amorphous mixed oxide of indium, gallium and zinc in the atomic proportions 2:3:1, In atom (with a share of the trapped electrons; neighbours O at 2.05, 2.16, 2.27 and 2.29 Å; nearest metal Ga at 2.57 Å; 3.15 Å from the defect) at interstitial H (charge -1; as a hydroxyl; nearest metals Ga at 2.3 Å, Zn at 2.5 Å, Zn at 2.8 Å, Ga at 2.9 Å and In at 2.9 Å) by HSE06 ΔSCF on r2SCAN geometries (remark: not checked against measurements; a learned potential made the glass; it may ionize in a larger cell; metals trap two of the electrons, and in HSE06 such forms are almost never as stable as charge +1; without the cell's charged background, about 0.2 eV higher per unit of positive charge) -> core-level In 3d binding-energy shift (relative to its element's mean in the defect-free film) -1.00 eV